Computed values

PBEsol+SOC run on Pd₂CoFe (I4/mmm), (100) facet, 3.7 Å film finished: magnetic moment = 1.46 μB per atom
DFT-r2SCAN run on InNiCoHf (F4̄3m) finished: magnetic moment = 0.49 μB per atom
DFT-PBEsol run on Al₂Fe₃ (Fdd2), (010) facet, 12.3 Å film (remark: doubtful: the cells may differ in a second way, such as a distortion that only some of them made, so their differences needn't come from the stated change) finished: magnetic moment = 1.18 μB per atom
DFT (LDA) run on Cu₂MnMgS₄ (I4̄2m), (100) facet, 5.3 Å film finished: magnetic moment = 0.38 μB per atom